Calculated properties

reaction Ru(EtCp)(dmpd)* → Ru(CH3C(CH)CHC(CH2)CH3)(EtCp)* + H* on Ru(0001), dmpd: 2,4-dimethylpentadienyl
functional: optB88-vdW//rev-vdW-DF2
remark: this method puts whole depositions too far uphill; an adsorbed state has a lower form, perhaps behind a barrier
reaction energy (each species adsorbed separately): -2.75 eV